Simulation summary

Q: What does r2SCAN+U shifted to the HSE06 gap give for Mn2ZnF6 in Pnnm?
A: The index of refraction for a-polarized light (589 nm) is 1.47, the real part of the refractive index for E ∥ b at 589 nm is 1.50 and the refractive index for 589 nm light polarised parallel to the c-axis is 1.49.

Q: What does DFT (r2SCAN) give for AgGdPbS3 in C2/m?
A: The effective electron mass at 4° to the a direction is 0.26 m_e, the effective electron mass in the b direction is 0.34 m_e and the electron effective mass along a direction 4° from the reciprocal axis c* is 0.56 m_e.